Calculated properties

When MoAs2Te2 (space group P3m1) is calculated with r2SCAN+rVV10, the E<sub>f</sub> is -0.17 eV/atom.

When Ti8Ge16O47Se (space group P1) is calculated with HSE06, the mean atomic volume is 13.1 A^3/atom.

We ran r2SCAN+U on Ba15Cu8CdW8O48 (space group P-4m2) and found that its largest atom-resolved magnetic moment is 0.73 μ_B, its magnetization is 0.00 T and its E(lowest non-FM order) − E(FM) is -21 meV per magnetic atom.

When the (112) surface of TiAl2Ge (space group I-4m2) is calculated with LDA, the E<sub>surf</sub> is 1.36 J/m².